DFT results

low-density a-InGaZnO4 (4.75 g/cm³) with interstitial O, site with a peroxide configuration at q = 0, O–Ga = 1.91 Å and O–In = 2.21 Å on one O, O–Zn = 2.06 Å and O–In = 2.22 Å on the other; r²SCAN (remark: a learned potential made the glass; not checked against measurements, and a related check on crystals missed; the RPA puts such levels lower in energy; one site in one model); trap depth Ec − Et (0/2-): 1.00 eV
alpha-quartz silica, Cr_Si defect, q = 0, S = 1, approximate C2 symmetry; r2SCAN on HSE06 geometries; integrated spin density summed over all Cr sites: 1.78 electrons; integrated spin density summed over all O sites: 0.20 electrons; integrated spin density summed over all Si sites: 0.02 electrons
amorphous HfO2 with 6.7 OH per nm², reaction OH* + BuPO3H2 → O2P(OH)Bu* + H2O (BuPO3H2 = butylphosphonic acid), 1.19 nm² cell; ωB97M-V//r2SCAN+rVV10 (remark: not checked against measurements; one patch of a glass that a learned potential made); ΔE_rxn (separated reactants → adsorbed products): -2.25 eV; E(separated products) − E(separated reactants): -1.73 eV; desorption energy of the gaseous by-product: 0.52 eV
the reaction Ru(EtCp)(dmpd)* → Ru(dmpd)* + (EtCp)* on Ru(0001) precovered with 0.6 dmpd per nm², 1.59 nm² cell, dmpd: 2,4-dimethylpentadienyl; rev-vdW-DF2 (remark: this method missed its lab check on clean surfaces' barriers; any barrier to entering the layer is left out; DFT didn't follow the whole path; the saddle is mainly another motion than the bond's breaking); transition-state energy referenced to the vapour-phase reactant: -0.04 eV